First-principles data

At the HSE06 hybrid DFT level, selenium incorporated on the arsenic sublattice in monoclinic Al3AsInN3 in Pm, #6 (1 in 4) shows a density of states within about 0.4 eV of the Fermi level of 0.090 states/eV per atom. At the DFT (PBEsol) level, Ir substituting for Co in MgCoGe in P4/nmm (1 in 8) shows a density of states within about 0.4 eV of the Fermi level of 0.574 states/eV per atom. At the vdW-DF3-opt1 level, cubic Cu5Sn in F-43m, #216 shows a density of states within about 0.4 eV of the Fermi level of 0.386 states/eV per atom. At the HSE06 hybrid DFT level, zirconium incorporated on the titanium sublattice (site 4 of 4) in monoclinic HfN6NbTi4 in Pm, #6 (1 in 8) shows a density of states within about 0.4 eV of the Fermi level of 0.298 states/eV per atom. According to r2SCAN+rVV10, rhombohedral nickel carbide has a density of states within about 0.4 eV of the Fermi level of 0.579 states/eV per atom. According to r2SCAN+rVV10, nickel incorporated on the iridium sublattice (next to 12 Ir) in cubic Ir7Ru in Fm-3m, #225 (1 in 28) has a density of states within about 0.4 eV of the Fermi level of 0.926 states/eV per atom. At the MS0 level, Sb substituting for Ge (12-fold site) in V10Ge7 in P-31m (1 in 14) shows a density of states within about 0.4 eV of the Fermi level of 0.713 states/eV per atom. At the N12 level, a neutral vacancy on the copper sublattice (site 2 of 5) in monoclinic Cu7Ni in P2/m, #10 (32-atom cell) shows a density of states within about 0.4 eV of the Fermi level of 0.417 states/eV per atom.